Calculated properties

## Ti<sub>2</sub>Zn<sub>3</sub> (space group P4/m)
DFT (r2SCAN) results
maximum local moment m<sub>max</sub>: 0.75 μB
saturation magnetization: 0.00 T
magnitude of the spin polarization at the Fermi level: 0.00 %
lowest energy among non-FM spin configurations, referenced to FM: -8 meV per magnetic atom

## AgSi₂₉N₄₀ (space group P1)
HSEsol results
remark: the magnetic order is undecided
maximum local moment m<sub>max</sub>: 0.25 μB
saturation magnetization: 0.02 T

## O<sub>28</sub>Si<sub>7</sub>TcY<sub>8</sub> (space group Cm)
r2SCAN0 results
remark: the magnetic order is undecided
maximum local moment m<sub>max</sub>: 0.52 μB
saturation magnetization: 0.02 T

## AlGd<sub>3</sub>O<sub>36</sub>Ta<sub>12</sub> (space group Cm)
DFT (r2SCAN) results
remark: the magnetic order is undecided
maximum local moment m<sub>max</sub>: 6.89 μB
saturation magnetization: 0.13 T
lowest energy among non-FM spin configurations, referenced to FM: 0.0 meV per magnetic atom

## MnPd<sub>5</sub>Sb (space group P4/mmm)
DFT (r2SCAN) results
maximum local moment m<sub>max</sub>: 4.25 μB
saturation magnetization: 0.46 T
magnitude of the spin polarization at the Fermi level: 27 %
lowest energy among non-FM spin configurations, referenced to FM: 22 meV per magnetic atom

## Ag8Cd4FeSn3Se12S4 (space group Cm)
r2SCAN+rVV10 results
maximum local moment m<sub>max</sub>: 3.44 μB
saturation magnetization: 0.06 T
magnitude of the spin polarization at the Fermi level: 78 %
lowest energy among non-FM spin configurations, referenced to FM: 21 meV per magnetic atom

## C<sub>16</sub>Si<sub>15</sub>Ta (space group Cm)
DFT (r2SCAN) results
maximum local moment m<sub>max</sub>: 0.25 μB
saturation magnetization: 0.00 T
lowest energy among non-FM spin configurations, referenced to FM: -11 meV per magnetic atom

## KO<sub>9</sub>Si<sub>2</sub>V<sub>3</sub> (space group P6<sub>3</sub>/mmc)
r2SCAN+U results
maximum local moment m<sub>max</sub>: 1.47 μB
saturation magnetization: 0.00 T
lowest energy among non-FM spin configurations, referenced to FM: -5 meV per magnetic atom

## Cr5SiB2 (space group I4/mcm)
DFT (r2SCAN) results
maximum local moment m<sub>max</sub>: 1.62 μB
saturation magnetization: 0.00 T
magnitude of the spin polarization at the Fermi level: 0.00 %

## MnNiO<sub>4</sub>Zn (space group Imma)
r2SCAN+U results
maximum local moment m<sub>max</sub>: 2.64 μB
saturation magnetization: 0.16 T
lowest energy among non-FM spin configurations, referenced to FM: -34.1 meV per magnetic atom
observed: MnNiO4Zn (spinel, Fd-3m): saturation moment per atom 0.124 μB

## Ba2GdInSe5 (space group Cmc21)
DFT (r2SCAN) results
maximum local moment m<sub>max</sub>: 6.98 μB
saturation magnetization: 0.00 T
lowest energy among non-FM spin configurations, referenced to FM: -1 meV per magnetic atom

## Al<sub>12</sub>Mg<sub>16</sub>U (space group I-43m)
DFT (r2SCAN) results
remark: the magnetic order is undecided
maximum local moment m<sub>max</sub>: 2.49 μB
saturation magnetization: 0.06 T
magnitude of the spin polarization at the Fermi level: 6 %

## ErFe2Si2 (space group I4/mmm)
DFT (r2SCAN) results
remark: 4f moments left out
maximum local moment m<sub>max</sub>: 2.58 μB
saturation magnetization: 0.76 T
magnitude of the spin polarization at the Fermi level: 10 %
lowest energy among non-FM spin configurations, referenced to FM: 40 meV per magnetic atom

## Co7Ir3 (space group Amm2)
DFT (r2SCAN) results
maximum local moment m<sub>max</sub>: 2.09 μB
saturation magnetization: 1.45 T
magnitude of the spin polarization at the Fermi level: 50 %
lowest energy among non-FM spin configurations, referenced to FM: 12 meV per magnetic atom

## O<sub>7</sub>Sc<sub>2</sub>V<sub>2</sub> (space group C2/m)
r2SCAN+U results
remark: the magnetic order is undecided
maximum local moment m<sub>max</sub>: 0.83 μB
saturation magnetization: 0.17 T
lowest energy among non-FM spin configurations, referenced to FM: 1 meV per magnetic atom

## FeCo5Ga2 (space group I4/mmm)
r2SCAN+rVV10 results
maximum local moment m<sub>max</sub>: 3.03 μB
saturation magnetization: 1.38 T
magnitude of the spin polarization at the Fermi level: 21 %
lowest energy among non-FM spin configurations, referenced to FM: 23 meV per magnetic atom

## N<sub>16</sub>TiY<sub>7</sub>Zr<sub>8</sub> (space group P-1)
DFT (r2SCAN) results
maximum local moment m<sub>max</sub>: 0.59 μB
saturation magnetization: 0.02 T
magnitude of the spin polarization at the Fermi level: 3 %
lowest energy among non-FM spin configurations, referenced to FM: 12 meV per magnetic atom

## Sm5Ga2Te2 (space group Cmce)
DFT (r2SCAN) results
remark: 4f moments left out
maximum local moment m<sub>max</sub>: 0.43 μB
saturation magnetization: 0.14 T
magnitude of the spin polarization at the Fermi level: 56 %
lowest energy among non-FM spin configurations, referenced to FM: 5 meV per magnetic atom

## O<sub>16</sub>PdSrZr<sub>7</sub> (space group P1)
r2SCAN0 results
remark: the magnetic order is undecided
maximum local moment m<sub>max</sub>: 1.37 μB
saturation magnetization: 0.08 T
lowest energy among non-FM spin configurations, referenced to FM: 0.0 meV per magnetic atom

## BaO<sub>11</sub>V<sub>6</sub> (space group Cmcm)
r2SCAN+U results
maximum local moment m<sub>max</sub>: 1.45 μB
saturation magnetization: 0.59 T
lowest energy among non-FM spin configurations, referenced to FM: 4 meV per magnetic atom

## Ca<sub>2</sub>MoO<sub>4</sub> (space group Pbca)
DFT (r2SCAN) results
maximum local moment m<sub>max</sub>: 0.93 μB
saturation magnetization: 0.00 T
lowest energy among non-FM spin configurations, referenced to FM: -17 meV per magnetic atom

## B<sub>4</sub>Gd<sub>2</sub>Hf (space group C2/m)
DFT (r2SCAN) results
maximum local moment m<sub>max</sub>: 7.09 μB
saturation magnetization: 0.00 T
magnitude of the spin polarization at the Fermi level: 0.00 %
lowest energy among non-FM spin configurations, referenced to FM: -13 meV per magnetic atom

## (H₃O)₄HfNbF₁₂ (space group P1̄, #2)
r2SCAN+rVV10 results
remark: the magnetic order is undecided
maximum local moment m<sub>max</sub>: 0.46 μB
saturation magnetization: 0.04 T
lowest energy among non-FM spin configurations, referenced to FM: 0.0 meV per magnetic atom

## Te<sub>4</sub>V<sub>5</sub> (space group C2/m)
DFT (r2SCAN) results
maximum local moment m<sub>max</sub>: 2.29 μB
saturation magnetization: 0.17 T
magnitude of the spin polarization at the Fermi level: 44 %